DFT results

## K2MoS4 (space group Pnma), (001) surface
r2SCAN+rVV10 results
ionization potential: 5.21 eV

## (100) cubic HfV2O7 surface (space group #205)
r2SCAN+U results
ionization potential: 8.79 eV

## (100) rock salt PbS surface
r2SCAN+rVV10 results
ionization potential: 4.40 eV
experiment: PbS (Fm-3m): ionisation energy = 5 eV (photoemission threshold)

## (102) ordered MgTe0.25Se0.5S0.25 surface (space group #121)
r²SCAN results
ionization potential: 6.15 eV

## K2S (space group Fm-3m), (111) surface
r2SCAN+rVV10 results
ionization potential: 3.39 eV

## (001) Ba3In2O5F2 surface (space group #139)
r²SCAN results
ionization potential: 3.46 eV

## (110) AgCdAlTe3 surface (space group #20)
r2SCAN+rVV10 results
ionization potential: 5.35 eV

## (111) spinel ZnRh2O4 surface
r²SCAN results
ionization potential: 4.19 eV

## (010) Ca2FeAlO5 surface (space group #46)
r²SCAN results
ionization potential: 5.29 eV

## (0001) Ca2SCl2 surface (space group #164)
r²SCAN results
ionization potential: 7.36 eV

## (110) B3 BeTe surface
r²SCAN results
ionization potential: 5.49 eV

## (110) Rb2Te5 surface (space group #12)
r2SCAN+rVV10 results
ionization potential: 3.80 eV

## (100) Sc2GeTe4 surface (space group #12)
r²SCAN results
ionization potential: 4.99 eV

## CaV2O6 (space group C2/m), (20-1) surface
r²SCAN results
ionization potential: 8.55 eV

## (100) Ba2CaWO6 surface (space group #87)
r²SCAN results
ionization potential: 5.33 eV

## (100) PbTi3O7 surface (space group #11)
r²SCAN results
ionization potential: 5.74 eV

## (010) MgAl2SiN4 surface (space group #31)
r2SCAN+rVV10 results
ionization potential: 5.07 eV

## (110) Na4SnS4 surface (space group #114)
r²SCAN results
ionization potential: 5.07 eV

## (10-2) delta-Y2S3 surface
r2SCAN+rVV10 results
ionization potential: 6.57 eV

## (0001) 2H-WTe2 surface (space group #194)
r2SCAN+rVV10 results
ionization potential: 4.84 eV

## Cu2Al2Te3S (space group C2), (101) surface
r2SCAN+rVV10 results
ionization potential: 5.17 eV

## Cu2VO5 (space group Pnnm), (110) surface
r²SCAN results
ionization potential: 7.19 eV

## (001) scheelite-type CaSeO4 surface
r2SCAN+rVV10 results
ionization potential: 7.93 eV

## HfVO4 (space group P2/c), (010) surface
r²SCAN results
ionization potential: 5.76 eV

## (001) Cs2Ni3S4 surface (space group #69), no spin
r²SCAN results
ionization potential: 2.58 eV

## (101) KBiP2S6 surface (space group #4)
r2SCAN+rVV10 results
ionization potential: 5.78 eV

## BaCdS2 (space group Pnma), (101) surface
r²SCAN results
ionization potential: 4.89 eV

## mullite-type Al5O6(BO3), (010) facet
r²SCAN results
ionization potential: 7.48 eV

## (0001) AlGeTe3 surface (space group #162)
r2SCAN+rVV10 results
ionization potential: 5.56 eV

## (101) Al2IrO6 surface (space group #58)
r²SCAN results
ionization potential: 7.06 eV

## A-type Y2O3 (space group P-3m1), (0001) surface
r²SCAN results
ionization potential: 6.58 eV

## (101) AgCd2AlS4 surface (space group #121)
r2SCAN+rVV10 results
ionization potential: 6.06 eV